O-site N dopant in low-density a-InGaZnO₄ (4.75 g/cc), on O site, pre-defect bond distances to Ga/In/In = 1.83/2.10/2.21 Å
functional: HISS
remark: a learned potential made the glass; not checked against measurements, and a related check on crystals missed; a single hole may be bound too weakly; one site in one model
effective two-electron correlation energy (U_eff): 1.67 eV

interstitial H near the interface of nitrided SiO2 on the polar faces of 4H-SiC, 2.1 Å into the 4H-SiC from interface 2, the C face, (000-1), of 4H-SiC against nitrided SiO2, bonded to 1 C at charge +1, bonded to 1 C at charge -1
functional: TASK
remark: one site in one model; the same calculation in HSE06 missed its lab check
effective Hubbard correlation energy U of the defect at charge 0: 0.29 eV

V_O near the m-HfO₂(001)/a-SiO₂ interface, site bonded to 3 Hf atoms, 1.5 Å on the monoclinic HfO₂ side of interface 1
functional: r²SCAN
remark: one site in one model; the same calculation in HSE06 missed its lab check
effective Hubbard correlation energy U of the defect at charge +1: 0.67 eV
effective Hubbard correlation energy U of the defect at charge 0: 1.35 eV
effective Hubbard correlation energy U of the defect at charge -1: 0.42 eV

oxygen interstitial defect in amorphous In-Ga-Zn oxide of metal composition In:Ga:Zn = 4:1:1, peroxo species when q = 0, r(O–In) = 2.10, 2.37 Å and, for the partner atom, r(O′–In) = 2.23, 2.28 Å
functional: r²SCAN
remark: a learned potential made the glass; not checked against measurements, and a related check on crystals missed; a single hole may be bound too weakly; one site in one model; a lower form of another sort isn't counted
effective two-electron correlation energy (U_eff): -0.67 eV

interstitial oxygen in amorphous indium gallium oxide (In:Ga = 1:1), at a site where it rests at charge 0 as a peroxide ion, with O bonded to Ga at 1.92 Å, Ga at 2.08 Å, In at 2.56 Å, and O bonded to Ga at 2.07 Å, In at 2.12 Å
functional: r²SCAN
remark: a learned potential made the glass; not checked against measurements, and a related check on crystals missed; a single hole may be bound too weakly; one site in one model
effective two-electron correlation energy (U_eff): -0.06 eV

interstitial oxygen in amorphous indium gallium oxide (In:Ga = 3:1), at a site where it rests at charge 0 as a peroxide ion, with O bonded to Ga at 2.03 Å, Ga at 2.03 Å, In at 2.22 Å, and O bonded to In at 2.25 Å, In at 2.29 Å
functional: HSE
remark: a learned potential made the glass; not checked against measurements, and a related check on crystals missed; a single hole may be bound too weakly; one site in one model
effective two-electron correlation energy (U_eff): -1.22 eV

single N-for-O substitution in an amorphous oxide with cation composition In:Ga:Zn = 2:1:2, nearest neighbors of the original O atom: Ga (1.94 Å), Zn (1.98 Å), Zn (1.99 Å), In (2.22 Å)
functional: HISS
remark: a learned potential made the glass; not checked against measurements, and a related check on crystals missed; a single hole may be bound too weakly; one site in one model; includes a lasting rearrangement of the glass
effective two-electron correlation energy (U_eff): -0.29 eV

amorphous In-Zn-O (In:Zn = 2:1) containing one interstitial O₂ molecule, at a site beside a void where it rests at charge 0 as a triplet O2 molecule, with O bonded to Zn at 2.20 Å, and O bonded to Zn at 2.22 Å
functional: r²SCAN
remark: a learned potential made the glass; not checked against measurements, and a related check on crystals missed; one site in one model; includes a lasting rearrangement of the glass
effective two-electron correlation energy (U_eff): 0.08 eV

interstitial O₂ in an amorphous In–Ga–Zn oxide with atomic ratio In:Ga:Zn = 2:1:3, cavity-adjacent site, triplet η¹-O₂ on In when q = 0, r(In–O) = 2.63 Å, terminal O not metal-coordinated
functional: r²SCAN
remark: a learned potential made the glass; not checked against measurements, and a related check on crystals missed; one site in one model
effective two-electron correlation energy (U_eff): 0.09 eV

O vacancy near the interface of a SiO₂ layer on the polar faces of GaN, 2.7 Å into amorphous SiO₂ from interface 2 (N face, (0001̄), of GaN), site bonded to 2 Si
functional: TASK
remark: one site in one model; not converged with the cell's size; the same calculation in HSE06 missed its lab check
effective Hubbard correlation energy U of the defect at charge +1: -1.41 eV

interstitial O in amorphous In-Ga-Zn oxide (In:Ga:Zn = 1:2:1), at a site where it rests at charge 0 as a peroxide ion, with O bonded to Zn at 2.08 Å, Ga at 2.17 Å, In at 2.22 Å, and O bonded to Ga at 2.12 Å, In at 2.18 Å
functional: HSE06 (relaxed in HSE06)
remark: a learned potential made the glass; not checked against measurements, and a related check on crystals missed; one site in one model; a lower form of another sort isn't counted
effective two-electron correlation energy (U_eff): -1.16 eV

O-vacancy defect near the interface of an amorphous HfO₂ film on amorphous Al₂O₃, distance to interface 2 = 5.1 Å, in a-Al₂O₃, Al coordination number 3
functional: TASK
remark: one site in one model; not converged with the cell's size; a lower structure may be missing; the same calculation in HSE06 missed its lab check
effective Hubbard correlation energy U of the defect at charge +1: -0.99 eV

O-site N in amorphous Ga-Zn mixed oxide ([Ga]:[Zn] = 2:1), O site, first coordination shell in the undefected structure: 2 Ga (1.81, 1.88 Å) + 1 Zn (1.99 Å)
functional: r²SCAN
remark: a learned potential made the glass; not checked against measurements, and a related check on crystals missed; a single hole may be bound too weakly; one site in one model
effective two-electron correlation energy (U_eff): 0.87 eV

interstitial O in amorphous In-Zn oxide (In:Zn = 5:1), at a site where it rests at charge 0 as a peroxide ion, with O bonded to In at 2.24 Å, In at 2.26 Å, In at 2.48 Å, and O bonded to Zn at 1.99 Å, In at 2.16 Å, In at 2.47 Å
functional: r²SCAN
remark: a learned potential made the glass; not checked against measurements, and a related check on crystals missed; a single hole may be bound too weakly; one site in one model; a lower form of another sort isn't counted
effective two-electron correlation energy (U_eff): -0.16 eV

self-trapped holes (a peroxide at charge +2) in amorphous In-Ga-Zn oxide (In:Ga:Zn = 3:1:2), on atoms within a few Å of an O site at the top of the valence band, originally bonded to Zn at 1.86 Å, Zn at 1.92 Å, Zn at 1.96 Å
functional: r²SCAN
remark: a learned potential made the glass; not checked against measurements, and a related check on crystals missed; a single hole may be bound too weakly; one site in one model; the holes would rather be in the valence band
effective two-electron correlation energy (U_eff): 0.10 eV

interstitial O₂ in an amorphous In–Ga–Zn oxide with atomic ratio In:Ga:Zn = 2:3:1, site bordering a void, geometry at charge 0: spin-triplet O₂, both O atoms without metal bonds
functional: r²SCAN
remark: a learned potential made the glass; not checked against measurements, and a related check on crystals missed; one site in one model
effective two-electron correlation energy (U_eff): -0.01 eV

interstitial oxygen in amorphous indium gallium oxide (In:Ga = 1:5), peroxo species when q = 0, r(O–Ga) = 1.91, 2.04 Å and, for the partner atom, r(O′–Ga) = 2.08, 2.21 Å
functional: HSE06 (relaxed in HSE06)
remark: a learned potential made the glass; not checked against measurements, and a related check on crystals missed; one site in one model; includes a lasting rearrangement of the glass
effective two-electron correlation energy (U_eff): -0.70 eV

germanium dangling bond with two Ge neighbors and one O neighbor, near the interface between Ge(001) and HfO₂, 0.3 Å inside the Ge from interface 2, where its bottom (001) surface meets HfO₂
functional: r²SCAN
remark: one site in one model; the same calculation in HSE06 failed its lab check on Si and SiC
effective Hubbard correlation energy U of the defect at charge 0: 0.28 eV

interstitial H near the interface of amorphous Al2O3 on amorphous In3GaZn2O8, 0.5 Å into the amorphous Al2O3 from interface 2, bonded to 1 O at charge +1, bonded to 1 In + 1 Zn at charge -1
functional: HSE
remark: one site in one model; its depth differs with its charge; this method missed its lab check
effective Hubbard correlation energy U of the defect at charge 0: -4.75 eV

interstitial O₂ in an amorphous In–Ga–Zn oxide with atomic ratio In:Ga:Zn = 5:1:3, at a site beside a void where it rests at charge 0 as a triplet O2 molecule, with O bonded to Zn at 2.47 Å, In at 2.64 Å, and O bonded to Zn at 2.40 Å
functional: HSE06 (relaxed in HSE06)
remark: a learned potential made the glass; not checked against measurements, and a related check on crystals missed; one site in one model; includes a lasting rearrangement of the glass
effective two-electron correlation energy (U_eff): 0.61 eV

Si dangling bond (backed by three O) near the interface of SiO2 on Si(001) under 1.5% biaxial tension, in the amorphous SiO₂, 3.6 Å away from interface 2
functional: HSE
remark: one site in one model; this method missed its lab check
effective Hubbard correlation energy U of the defect at charge 0: 1.76 eV

amorphous In-Zn-O (In:Zn = 1:1) containing one interstitial O₂ molecule, site bordering a void, geometry at charge 0: spin-triplet O₂, both O atoms without metal bonds
functional: HSE
remark: a learned potential made the glass; not checked against measurements, and a related check on crystals missed; one site in one model
effective two-electron correlation energy (U_eff): 0.48 eV

O-site N in amorphous In-Zn mixed oxide ([In]:[Zn] = 1:2), O site, first shell in the undefected cell: 2 Zn at 1.96, 2.03 Å + 2 In at 2.06, 2.46 Å
functional: DD-PBE0
remark: a learned potential made the glass; not checked against measurements, and a related check on crystals missed; a single hole may be bound too weakly; one site in one model
effective two-electron correlation energy (U_eff): -0.20 eV

O-vacancy defect near the interface of an amorphous Al₂O₃ film on amorphous InGaZnO₄, distance to interface 2 = 5.1 Å, in a-Al₂O₃, Al coordination number 3
functional: HSE
remark: one site in one model; includes a wider rearrangement of the stack; not converged with the cell's size; a lower structure may be missing; this method missed its lab check
effective Hubbard correlation energy U of the defect at charge +1: -1.78 eV

O-vacancy defect near the interface of an amorphous HfO₂ film on amorphous In₃GaZn₂O₈, a-In₃GaZn₂O₈ side, 0.7 Å from interface 2, local coordination 1 Hf + 3 In
functional: r²SCAN
remark: one site in one model; not converged with the cell's size; a lower structure may be missing; the same calculation in HSE06 missed its lab check
effective Hubbard correlation energy U of the defect at charge +1: -0.76 eV

N occupying the oxygen site in a-Ga₂O₃, O site originally coordinated by three Ga atoms at 1.82, 1.91 and 1.95 Å
functional: HISS
remark: a learned potential made the glass; not checked against measurements, and a related check on crystals missed; a single hole may be bound too weakly; one site in one model
effective two-electron correlation energy (U_eff): 0.51 eV

interstitial O₂ in an amorphous In–Ga–Zn oxide with atomic ratio In:Ga:Zn = 4:2:3, site bordering a void, geometry at charge 0: spin-triplet O₂, both O atoms without metal bonds
functional: HSE06 (relaxed in HSE06)
remark: a learned potential made the glass; not checked against measurements, and a related check on crystals missed; one site in one model
effective two-electron correlation energy (U_eff): 0.52 eV

O-vacancy defect near the interface of an amorphous Al₂O₃ film on amorphous InGa₃Zn₂O₈, distance to interface 2 = 1.9 Å, in a-Al₂O₃, Al coordination number 2
functional: HSE
remark: one site in one model; not converged with the cell's size; a lower structure may be missing; this method missed its lab check
effective Hubbard correlation energy U of the defect at charge +1: -1.41 eV

peroxo defect of charge +2 arising from hole self-trapping in noncrystalline Ga-Zn oxide (Ga:Zn molar ratio 5:1), on atoms within a few Å of an O site at the top of the valence band, originally bonded to Ga at 1.86 Å, Zn at 1.96 Å, Zn at 1.97 Å, Ga at 2.14 Å
functional: HSE06 (relaxed in HSE06)
remark: a learned potential made the glass; not checked against measurements, and a related check on crystals missed; one site in one model
effective two-electron correlation energy (U_eff): -0.25 eV

interstitial O₂ in an amorphous In–Ga–Zn oxide with atomic ratio In:Ga:Zn = 1:1:4, at a site beside a void where it rests at charge 0 as a triplet O2 molecule, with O bonded to Zn at 2.41 Å, and O bonded to Zn at 2.22 Å
functional: DD-PBE0
remark: a learned potential made the glass; not checked against measurements, and a related check on crystals missed; one site in one model
effective two-electron correlation energy (U_eff): 1.05 eV

N on O's site in amorphous In-Ga-Zn oxide (In:Ga:Zn = 10:1:1), at an O site originally bonded to Ga at 1.87 Å, In at 2.19 Å, In at 2.31 Å
functional: DD-PBE0
remark: a learned potential made the glass; not checked against measurements, and a related check on crystals missed; a single hole may be bound too weakly; one site in one model
effective two-electron correlation energy (U_eff): 0.68 eV

O-site N in amorphous In-Ga mixed oxide ([In]:[Ga] = 2:1), on O site, pre-defect bond distances to Ga/In/In = 1.81/2.14/2.28 Å
functional: HSE
remark: a learned potential made the glass; not checked against measurements, and a related check on crystals missed; a single hole may be bound too weakly; one site in one model
effective two-electron correlation energy (U_eff): 0.65 eV